Calculated properties

Task: estimate the RPBE ΔSCF on r²SCAN+rVV10 geometries result for a C atom (bonded to H, 2 C and Ru; one of 6 alike) of intact adsorbed (benzene)(1,3-cyclohexadiene)ruthenium on 0.5 ML O(3-fold hollow)/Mo(110)-(2×1) (coverage 0.89 per nm²) (remark: not checked against measurements; partly dissociated, with a bond stretched by over 18%; at best metastable, as a reacted form is lower).
Answer: core-level C 1s binding-energy shift (relative to C bonded to H, 2 C and Ru in gaseous Ru(C6H6)(chd), 1.42, 1.43 and 2.13 Å from its heavy neighbours, after adding the adsorbate-free surface's work function) -0.48 eV

Task: estimate the HISS result for hydrogen interstitial close to the amorphous Al2O3/amorphous InGaZn4O7 interface (4.5 Å into the amorphous Al2O3 from interface 1, bonded to 1 O at charge +1, bonded to 2 Al at charge -1) (remark: one site in one model; shallow levels aren't counted).
Answer: charge state stable throughout the band gap of amorphous InGaZn4O7 1 e

Q: What does ωB97M-V/SMD//B3LYP-D4 give for the first transition state in the aqueous cleavage of the Si-O bond of SiF-O at a corner of the cage Si4O6, whose other corners bear H (a cluster model of SiO2) by H3PO4 (3 further explicit waters, etchant at 1 mol/L, associative path; at this point: Si-O forms)?
A: The Si-O WBO (bond to leaving group) is 0.68, the IAO-derived charge of the silicon center is 1.96 e, the net atomic charge of the leaving O from IAO population analysis is -1.01 e and the WBI(Si–O, forming) is 0.18.

Task: estimate the r²SCAN+rVV10 result for the reaction Si-N + HF → Si-F + H-N of one molecule with one Si-N bond in hydrogenated amorphous silicon carbonitride (SiCN:H) with 21% H (modelled as Si46N32C26H28) (at one 1.77 Å bond picked for a low transition state, with the attacked Si bonded to 1 H and 3 N, and the leaving N to 3 Si at angles of 113° and 116° to the bond) (remark: the glass is a bond-switching model; this glass's gap and easiest reactions may be those of defects).
Answer: ZPE correction to the energy of the reactant complex (relative to the isolated molecule and pristine glass) 0.03 eV, change in zero-point energy from the isolated gas molecule and empty glass to the transition state 0.07 eV and change in zero-point energy on reaction (from the free molecule and the empty glass) 0.12 eV

Q: What does LDA give for aluminum- and antimony-doped TiO2 anatase (2 Al and 2 Sb in place of titanium in 8 formula units) (lowest arrangement found, stress-free, space group C2/m, the ideal anatase cell's axes a ≤ b) (remark: the same calculation in PBEsol on the r2SCAN+rVV10 structure missed its lab check)?
A: The ε_∞,aa is 5.21, the b-axis optical permittivity is 5.10 and the ε_∞ along c is 4.86.

Q: What does DD-PBE0 give for N_O in amorphous Ga-Zn oxide (Ga:Zn = 1:5) (at an O site originally bonded to Zn at 1.93 Å, Zn at 1.95 Å, Zn at 1.95 Å, Zn at 2.02 Å) (remark: a learned potential made the glass; not checked against measurements, and a related check on crystals missed; a single hole may be bound too weakly; one site in one model)?
A: The defect correlation energy U_eff is 0.35 eV.

Q: What does GGA-PBEsol give for Ta2Be [I4/mcm, #140] (r2SCAN structure)?
A: The average carrier speed at the Fermi level is 4.09 ×10⁵ m/s.

Q: What does r²SCAN give for an O atom (of a hydroxyl; neighbours In at 2.08 Å (which has 6 O), In at 2.18 Å (5 O), Zn at 2.27 Å (5 O); H at 1.010 Å; 1.01 Å from the defect) at interstitial H (charge +1; as a hydroxyl; nearest metals Zn at 2.5 Å, Zn at 2.5 Å, In at 2.5 Å, Ga at 2.8 Å and Ga at 2.8 Å) in amorphous In-Ga-Zn oxide (In:Ga:Zn = 4:2:3) (remark: such values missed their lab check; a learned potential made the glass)?
A: The C_Q(¹⁷O) is 4.68 MHz and the quadrupolar asymmetry parameter η_Q is 0.58.